formula; space group; functional; result
Cr2(PO4)(P2O7); C2/c; r2SCAN+U; "pressure coefficient of the band gap dE_g/dP -5.1 meV/GPa; calculated derivative of the band gap with respect to ln V 0.45 eV; calculated direct-gap volume deformation potential aV 1.25 eV; logarithmic derivative of the magnetic moment with respect to volume 0.23; bulk modulus 88.3 GPa"
SrRuIn4; Cmcm; r2SCAN meta-GGA; "mean atoms-in-molecules (AIM) charge on Sr 1.34 e; mean atoms-in-molecules (AIM) charge on Ru -0.99 e; mean atoms-in-molecules (AIM) charge on In -0.09 e"
ScTaC2; R-3m; r2SCAN meta-GGA; "abs. cross section per particle volume (small sphere in water, 400–700 nm) 16 μm²/μm³; abs. cross section per particle volume (small sphere in water, 700–1350 nm) 6.5 μm²/μm³"
tetragonal strontium diazenide; I4/mmm; r2SCAN meta-GGA; "reflectivity (450 nm) 54 %; reflectivity (550 nm) 42 %; reflectivity (633 nm) 59 %; reflectivity (650 nm) 59 %"
orthorhombic AuLa; Pnma; r2SCAN meta-GGA; "L* value 81; a* -5; yellowness (b*) 16; colour coordinate C* (CIELAB) 17"
orthorhombic CoF4Fe; Pnc2; r2SCAN+U; "3d orbital population per Co atom (occupied states) 7.1; cobalt 3d band centre (filled states only, valence band top at zero) -3.42 eV; 3d orbital population per Fe atom (occupied states) 6.1; iron 3d band centre (filled states only, valence band top at zero) -3.31 eV; 2p orbital population per F atom (occupied states) 5.7; fluorine 2p band centre (filled states only, valence band top at zero) -5.45 eV"
rhombohedral MgMnN2; R-3m; r2SCAN meta-GGA; "electron DOS mass mde 4.1 m₀; conduction band effective density of states Nc at room temperature 2e+20 cm⁻³; splitting between the lowest CB and the next like-spin CB 0.11 eV; valence-band hole effective mass 1.2 m₀; mh* (DOS) 1.6 m₀; effective density of states in the valence band at room temperature 5.3e+19 cm⁻³"
orthorhombic CdK2P2Sr; Pmc2_1; r2SCAN+rVV10 shifted to the HSE06 gap; "static refractive index n(0) 2.73; high-frequency dielectric constant 7.45; refractive index at a wavelength of 589 nm 3.14; long-wavelength Δn 0.072; birefringence value (Δn) at λ = 589 nm 0.078; photon energy at which the direct absorption coefficient reaches 1 μm⁻¹ 1.37 eV"
rhombohedral NbScZn17; R3m; r2SCAN meta-GGA; "mean atoms-in-molecules (AIM) charge on Sc 1.52 e; mean atoms-in-molecules (AIM) charge on Nb 0.93 e; mean atoms-in-molecules (AIM) charge on Zn -0.14 e"
monoclinic Al2As4CaSr2; C2/m; r2SCAN+rVV10; compression modulus 50 GPa
LaNiIr; P-6m2; r2SCAN meta-GGA; N(EF) 0.33 per eV per atom
orthorhombic AsScZr2; Cmcm; r2SCAN meta-GGA; "C11 167 GPa; C12 48.3 GPa; C13 89.7 GPa; C22 147 GPa; C23 70.8 GPa; C33 175 GPa"